First-principles data

crystal, case, method, remark, "core-level Al 2p3/2 binding energy (from the vacuum level of the adsorbate-free surface, calibrated to one measured line) [eV]"
bare AlN(10-10), "surface Al atom (bonded to 3 N, and to Cl of the adsorbate; level with the adsorbate-free surface's top heavy atom; Al-N 1.79 to 1.90 Å, Al-adsorbate Cl 2.26 Å; one of 2 alike) beside the adsorbed product of the step TiCl4 → TiCl3* + Cl*, coverage 1.08 per nm²", PBEsol ΔSCF on r2SCAN+rVV10 geometries, "its lab check passed, but had no case like this; its calibration, in a metal, may not carry over; the product may have lower forms", 77.82